Simulation summary

Ni5Ga2Si (space group I4/mmm) / r2SCAN meta-GGA / bulk elastic modulus: 201 GPa
tetragonal NbTaTiHf (space group P4mm) / r2SCAN meta-GGA / EFG Vzz (Nb): 5.22 ×10²¹ V/m² / η of the EFG at Nb: 0.00 / magnitude of e²qQ/h at the Nb site: 40.4 MHz / highest Nb NQR frequency: 6.74 MHz